Computed values

| Formula | System | Theory | Remark | Result |
|---|---|---|---|---|
| amorphous multicomponent oxide with In, Ga and Zn cations in a mole ratio of 2:2:1 | hydroxyl's H at interstitial H (charge -1; with two electrons trapped on metals) | HSE06 on r²SCAN geometries | such values missed their lab check, which had only other elements; a learned potential made the glass; some sites may ionize in a larger cell; some sites aren't minima in HSE06; some sites include a lasting rearrangement of the glass; most sites are probably less stable than at charge +1 | size of the quadrupole coupling C_Q of ²H (mean over 33 sites) 0.239 MHz; size of the quadrupole coupling C_Q of ²H (lowest of 33 sites) 0.115 MHz; size of the quadrupole coupling C_Q of ²H (highest of 33 sites) 0.313 MHz; scatter (1σ) of the size of the quadrupole coupling C_Q of ²H (over 33 sites) 0.044 MHz; size of the quadrupole coupling C_Q of ²H (mean over the 5 sites where its O is bonded to 2 In) 0.254 MHz |
| amorphous multicomponent oxide with In, Ga and Zn cations in a mole ratio of 1:3:2 | H on metal at an O vacancy holding one H (charge -1; with two electrons trapped on metals) | HSE06 on r²SCAN geometries | such values missed their lab check, which had only other elements; a learned potential made the glass; some sites may ionize in a larger cell; some sites aren't minima in HSE06; some sites include a lasting rearrangement of the glass; most sites are probably less stable than at charge +1 | size of the quadrupole coupling C_Q of ²H (mean over 26 sites) 0.068 MHz; size of the quadrupole coupling C_Q of ²H (lowest of 26 sites) 0.038 MHz; size of the quadrupole coupling C_Q of ²H (highest of 26 sites) 0.091 MHz; scatter (1σ) of the size of the quadrupole coupling C_Q of ²H (over 26 sites) 0.015 MHz; size of the quadrupole coupling C_Q of ²H (mean over the 6 sites where it's bonded to 1 Ga) 0.077 MHz; size of the quadrupole coupling C_Q of ²H (mean over the 9 sites where it's bonded to 1 Ga and 1 Zn) 0.070 MHz |
| amorphous multicomponent oxide with In, Ga and Zn cations in a mole ratio of 3:1:2 | hydroxyl's H at interstitial H (charge -1; with two electrons trapped on metals) | LAK on r²SCAN geometries | such values missed their lab check, which had only other elements; a learned potential made the glass; most sites may ionize in a larger cell; some sites aren't minima in HSE06; some sites include a lasting rearrangement of the glass; most sites are probably less stable than at charge +1 | size of the quadrupole coupling C_Q of ²H (mean over the 3 sites where its O is bonded to 1 In, 1 Ga and 1 Zn) 0.236 MHz; size of the quadrupole coupling C_Q of ²H (mean over the 3 sites where its O is bonded to 1 In and 2 Zn) 0.250 MHz |
| a-InGaZnO4 (low density, 4.75 g/cc) | hydroxyl's H at interstitial H (charge -1; with two electrons trapped on metals) | r2SCAN | such values missed their lab check, which had only other elements; a learned potential made the glass; some sites may ionize in a larger cell; some sites aren't minima in HSE06; some sites include a lasting rearrangement of the glass; most sites are probably less stable than at charge +1 | size of the quadrupole coupling C_Q of ²H (mean over the 7 sites where its O is bonded to 1 In and 1 Zn) 0.260 MHz; size of the quadrupole coupling C_Q of ²H (mean over the 4 sites where its O is bonded to 1 In and 2 Zn) 0.293 MHz |